Computed values

Within r²SCAN + Boltzmann transport with a constant relaxation time, Pd3Bi in Pmma (r2SCAN structure, axes c < b < a) (remark: this method missed its lab check on Hall coefficients for a constant mean free path; a component's sign depends on the scattering that is assumed) is found to have an ordinary weak-field Hall coefficient at 295 K (negative if electron-like) (field along a) of 0.619 ×10⁻¹⁰ m³/C, an ordinary weak-field Hall coefficient at 295 K (negative if electron-like) (field along b) of -7.11 ×10⁻¹⁰ m³/C, an ordinary weak-field Hall coefficient at 295 K (negative if electron-like) (field along c) of -0.758 ×10⁻¹⁰ m³/C and an ordinary weak-field Hall coefficient at 295 K (negative if electron-like) (averaged over directions) of -2.42 ×10⁻¹⁰ m³/C.

Within LAK + Boltzmann transport with a constant mean free path, AlY2Ge3 in Pnma (crystal structure from r2SCAN, cell edges b, a, c in order of increasing length) (remark: the same calculation in r2SCAN missed its lab check; a component's sign depends on the scattering that is assumed; so anisotropic that a polycrystal's value can lie far from the mean) is found to have an ordinary weak-field Hall coefficient at 295 K (negative if electron-like) (field along a) of -7.15 ×10⁻¹⁰ m³/C, an ordinary weak-field Hall coefficient at 295 K (negative if electron-like) (field along b) of -0.481 ×10⁻¹⁰ m³/C, an ordinary weak-field Hall coefficient at 295 K (negative if electron-like) (field along c) of 6.27 ×10⁻¹⁰ m³/C and an ordinary weak-field Hall coefficient at 295 K (negative if electron-like) (averaged over directions) of -0.452 ×10⁻¹⁰ m³/C.

Mg3Au in P63/mmc (r2SCAN structure) was studied in HSE06 + Boltzmann transport with a constant mean free path (remark: the same calculation in r2SCAN missed its lab check), where its ordinary weak-field Hall coefficient at 295 K (negative if electron-like) (field along a) equals 3.07 ×10⁻¹⁰ m³/C, its ordinary weak-field Hall coefficient at 295 K (negative if electron-like) (field along c) equals 1.34 ×10⁻¹⁰ m³/C and its ordinary weak-field Hall coefficient at 295 K (negative if electron-like) (averaged over directions) equals 2.49 ×10⁻¹⁰ m³/C.

Pd3In in Pm-3m was studied in RPBE + Boltzmann transport with electron-phonon scattering (remark: the same calculation in r2SCAN missed its lab check on Hall coefficients for a constant mean free path), where its ordinary weak-field Hall coefficient at 295 K (negative if electron-like) equals -0.440 ×10⁻¹⁰ m³/C and its phonon-limited Hall mobility at 295 K equals 3.6 cm²/(V s).